First-principles data

- Al2PdPt8 (100) surface (C2/m, no. 12), 13.3 Å thick film: WC calculated band gap 0.00 eV